Calculated properties

| Formula | System | Theory | Remark | Bader charge on the reacting Ga atom in the transition state [e] |
|---|---|---|---|---|
| clean GaP(110) slab | etch step (*P)2(*PBr)GaBr → the surface without it + GaBr(g) (GaBr leaving; once the site has reacted with 1 Br2), periodic surface cell, 1.25 nm² in area | r2SCAN+rVV10 | a structure isn't fully relaxed; it's only for a move to another site; its electronic state is in doubt; the saddle may be that of another motion | 0.79 |